First-principles data

1. anatase (titanium dioxide), (N_O–Al_Ti) defect complex, charge +4, C1 symmetry, local vibrational mode: the 3rd highest of 4: PBEsol at r2SCAN's lattice (remark: its lab check passed, but had no case like this; the structure may be metastable in r2SCAN; may lie within the host's longitudinal optical band) harmonic vibrational wavenumber 898 cm-1
2. MoCl5 adsorbed on Mo(321) precovered with 10.8 NH per nm², 1.11 nm² cell: rev-vdW-DF2 (remark: this method missed its lab check on clean surfaces; the layer rearranges into a higher form than its reference, and a lower one may exist) adsorption energy E_ads (negative = bound) -3.77 eV
3. In-Ga-O in the amorphous phase (In:Ga at. ratio 1:1), O atom (bonded to 4 In; 2.93 Å from the defect) at two interstitial H from a split H2 (charge 0; as one H on metal and a hydroxyl; the metals nearest to either H are In at 1.8 Å, Ga at 2.3 Å, In at 2.7 Å, In at 2.7 Å and In at 2.8 Å): LAK on r2SCAN geometries (remark: such values missed their lab check; a learned potential made the glass; the sign means little, as η is near 1) ¹⁷O C_Q -1.45 MHz
4. baddeleyite-type hafnia, (Hᵢ–Ta_Hf) defect complex, charge 0, atom: O with 1 Ta at 1.97 Å and 2 Hf at 2.09 to 2.18 Å, 2.0 Å from the defect: HSE06 ΔSCF on r2SCAN geometries (remark: such values missed their lab check) ΔE_B(O 1s) relative to the same site in the perfect lattice 0.33 eV, O 1s core-level binding energy shift relative to the average over O sites in the perfect crystal 0.07 eV
5. Ga-Zn-O in the amorphous phase (Ga:Zn at. ratio 1:1), O atom (bonded to 2 Ga and 1 Zn; 3.17 Å from the defect) at an O vacancy holding two H (charge 0; as two H on metals; the missing O was bonded to 2 Ga and 1 Zn; nearest metals Ga at 1.8 Å, Zn at 2.0 Å, Zn at 3.0 Å, Zn at 3.1 Å and Ga at 3.2 Å): r²SCAN (remark: such values missed their lab check; a learned potential made the glass; includes a lasting rearrangement of the glass) ¹⁷O C_Q 4.62 MHz, η_Q 0.58
6. Ge(001)-(2×1):H surface, apart from the reacting sites, reaction Si2Cl6(g) → SiCl3* + SiCl3* (dissociative adsorption) at the two atoms of one dimer (bare Ge and bare Ge), 2.56 nm² simulation cell: RPBE//r2SCAN+rVV10 (remark: r2SCAN+rVV10 missed its lab check on barriers; a higher saddle may lie on the way; a lower path may exist; other bonds change too) E_a from an intermediate 2.24 eV, saddle-point energy relative to the separated reactants 1.68 eV, reverse reaction barrier, largest minimum-to-saddle-point rise 2.30 eV
7. cubic sodium chloride [Fm3̄m, No. 225], pure shear stress on the (110) plane in the [11̄0] direction: PBEsol Cauchy shear stress τ under 1.4% shear deformation 0.30 GPa, Cauchy shear stress τ under 3.5% shear deformation 0.74 GPa, Cauchy shear stress τ under 7% shear deformation 1.41 GPa, Cauchy shear stress τ under 10.5% shear deformation 1.96 GPa, Cauchy shear stress τ under 14% shear deformation 2.34 GPa
8. baddeleyite (zirconium dioxide), (V_O–Hf_Zr) defect complex, charge 0, on the O site with 4 Zr at 2.15 to 2.27 Å, atom: Hf with 6 O at 2.02 to 2.24 Å, part of the defect: r2SCAN ΔSCF (remark: such values missed their lab check, which had only other elements; the frozen core may make Hf's shifts 10 to 20% too large) Hf 4f BE shift referenced to the hafnium-on-zirconium defect with charge 0 -0.38 eV, initial-state contribution to the Hf 4f core-level shift relative to substitutional Hf on the Zr site in charge state 0 -0.11 eV, final-state contribution to the Hf 4f core-level shift relative to Hf on the Zr site in charge state 0 -0.27 eV
9. In-Ga-O in the amorphous phase (In:Ga at. ratio 1:5), O atom (bonded to 1 In and 2 Ga; 3.41 Å from the defect) at an O vacancy (charge 0; the missing O was bonded to 1 In and 2 Ga; nearest metals Ga at 1.5 Å, Ga at 1.7 Å, In at 2.2 Å, Ga at 3.5 Å and Ga at 3.6 Å): r²SCAN (remark: such values missed their lab check; a learned potential made the glass) ¹⁷O C_Q 4.28 MHz, η_Q 0.87
10. (101) surface of α-cristobalite SiO₂ with 4.9 Q³ silanols per nm², reaction O-SiH2(NHtBu)* + N2O → O-SiH(NHtBu)(OH)* + N2 (oxidant's insertion; following O-H* + SiH2(NHtBu)2 → O-SiH2(NHtBu)* + tBuNH2; the grafted Si is bonded to one O of the surface), computational cell spanning 1.63 nm^2: r2SCAN+rVV10 outward dipole of the supercell after the reaction and removal of any gaseous by-product, minus that of the pre-reaction surface -0.06 e Å
11. AlH(CH₃) on Al/Sc-terminated Al₃Sc(111) + 2.5 Me-amd/nm² precoverage, 2.03 nm² cell, Me-amd: N,N'-dimethylacetamidinate: rev-vdW-DF2 (remark: this method missed its lab check on clean surfaces) E_form (ref. Al(s), CH₄(g)) -0.18 eV
12. a-Ta₂O₅ with OH coverage of 4.7 nm⁻², surface O atom (bonded to 2 Ta, and to Ta of the adsorbate; 2.0 Å below the adsorbate-free surface's top heavy atom) beside the adsorbed product of the step O-H* + O-TaCl4* → (O)2TaCl3* + HCl (earlier: TaCl5 binds at O-H and loses Cl as HCl), areal coverage of 0.79 per square nanometer: r2SCAN+rVV10 (remark: one small patch, and a learned potential made the glass; the surface is metastable, as it has a lower form; the product may have lower forms) min. O-Ta bond distance 1.97 Å, largest bonded O–Ta distance 2.05 Å, d(O–Ta_ads) 2.15 Å